Computed values

## SiO<sub>2</sub>(101) (α-cristobalite, 4.9 single silanols/nm²), band of the bend of OH bonded to Si (mixed with the Si-O stretch of OH bonded to Si; motion of the slab's own bonds; the lower in wavenumber of 2 such; 2 modes per cell) at the reacting site after the step O-SiMe3* + AlCl3 → O-AlCl2* + SiMe3Cl (earlier: SiMe3(NMe2) binds at O-H and loses NMe2 as HNMe2), slab model with a cell area of 1.6 nm²
DFT (PBEsol) results
remark: not checked against measurements; the product may have lower forms; rough, from few k-points
infrared intensity (per cell, summed over both in-plane directions): 86 km/mol